We ran WC on ordered Mg0.5Zn0.5Se (space group P-6m2, hexagonal) (remark: doubtful: the gap is so narrow that the bands may be crossed or inverted) and found that its calculated smallest direct gap is 0.025 eV.
We ran HSE06 hybrid DFT on NiPbH6 (space group R-3m) (-1.2% biaxial strain in the (10-10) plane) and found that its calculated smallest direct gap is 3.167 eV, its energy relative to the unstrained cell is 0.945 meV/atom and its mean in-plane stress, positive in tension is -1.111 GPa.
When CaAgTeF (space group P4/nmm, tetragonal) (uniaxial [001] strain of +1%, laterally clamped) is calculated with r2SCAN meta-GGA, the calculated smallest direct gap is 1.783 eV.
When BaAgAuSiTe3Se (space group P1) is calculated with GW (G0W0 from PBE), the calculated smallest direct gap is 0.955 eV.